Simulation summary

With Stillinger-Weber (force field), we obtain for tetragonal Zn4S3Se (P-4m2) an average volume per atom of 20.6 Å³ per atom. With LAK, we obtain for orthorhombic CIN (Pmmn) (at 1.5 gigapascals) a direction-averaged hole mass mh (harmonic mean) of 0.934 m₀. With HSE06, we obtain for rhombohedral La2FeTe (R-3m) a softest optical mode frequency at q = 0 (negative if unstable) of 73.00 cm^-1. With revTPSS, we obtain for tetragonal TaPd6Al (P4/mmm) (+1% [001] uniaxial strain) an electronic DOS in a window of about ±0.2 eV centered on the Fermi energy of 0.130 states/eV per atom. With WC, we obtain for hexagonal Zr3PdNiCuAl3 (P-6) (under biaxial strain of +1.5% in the (11-20) plane, other dimensions fixed) an electronic DOS in a window of about ±0.2 eV centered on the Fermi energy of 0.643 states/eV per atom. Calculations on orthorhombic HfNb3Pt8 (Immm) with TM (remark: doubtful: it includes the strain energy of another functional's geometry) yield an enthalpy of formation of -0.74 eV/atom. With r²SCAN, we obtain for Mn2Fe3Ga3 (Pmmm) an enthalpy of formation of -0.15 eV/atom. With HSE06, we obtain for La2MnPd3P4 (P-4m2) (remark: not the ground state; doubtful) a bulk modulus B of 115 GPa. With SevenNet-0 (machine-learned potential), we obtain for tetragonal Pb2SnSTe2 (I4/mmm) an elastic modulus C44 of 9.90 GPa, a ν (Hill average) of 0.290, a polycrystalline longitudinal sound velocity of 2.888 km/s, an isotropic aggregate VS of 1.570 km/s and an elastic Debye temperature θD of 163.8 K. With HSE12s, we obtain for orthorhombic HfTa2NiSi4 (Pmm2) (at 3 gigapascals) an average volume per atom of 14.8 Å³ per atom. With GGA-PBEsol, we obtain for Sc2Pd9Ga (P4/mmm) a softest optical mode frequency at q = 0 (negative if unstable) of 76.06 cm^-1. With HSE06, we obtain for monoclinic niobium diphosphide (C2/m) (under biaxial strain of +3% in the (001) plane, other dimensions fixed) a computed VBM–CBM gap of 0.00 eV. With r2SCAN+rVV10, we obtain for tetragonal Au5Ag4 (I4/mmm) (remark: doubtful: it includes the strain energy of another functional's geometry) an enthalpy of formation of -0.06 eV/atom. With GGA-PBEsol, we obtain for NbW2Mo4 (C2/m) (-0.8% uniaxial strain along [001]) an average volume per atom of 15.7 Å³ per atom. With GGA-PBEsol, we obtain for Ba2PbO2S2 (P21/m) (on the lattice of Ba2GeO2S2) a direction-averaged hole mass mh (harmonic mean) of 0.801 m₀. With HSE06, we obtain for tetragonal Li10Zn4O9 (P42/nmc) a computed VBM–CBM gap of 4.15 eV.